Calculated properties

r2SCAN gives orthorhombic Pt4Zn3Zr (space group Pmma) a volume per atom of 15.3 Å3/atom.
r2SCAN gives monoclinic InMg4Ni (space group C2/c) a Fermi-level density of states of 0.39 per eV per atom.
r2SCAN predicts that monoclinic C16H18O8Zn (space group C2) has a r2SCAN gap without SOC of 4.07 eV.
r2SCAN predicts that tetragonal Ca2Ga4Ir3Mn (space group P-4m2) has a Ca 3d partial density of states at the Fermi level per eV per Ca atom of 0.27, a Mn 3d partial density of states at the Fermi level per eV per Mn atom of 0.55, an Ir 5d partial density of states at the Fermi level per eV per Ir atom of 0.45, a Ga 4s partial density of states at the Fermi level per eV per Ga atom of 0.061 and a Ga 4p partial density of states at the Fermi level per eV per Ga atom of 0.37.